First-principles data

Task: estimate the RPBE ΔSCF on r²SCAN+rVV10 geometries result for a surface W atom (bonded to 10 W, and to N of the adsorbate; 0.1 Å above the adsorbate-free surface's top heavy atom; one of 2 alike) beside intact adsorbed imidazole on adsorbate-free W(110) (surface concentration Γ = 0.88 nm⁻²) (remark: its lab check passed, but had no case like this).
Answer: W 4f7/2 binding energy (referenced to the Fermi level, calibrated to one measured line) 31.31 eV and ΔBE(W 4f7/2) vs. the substrate peak -0.08 eV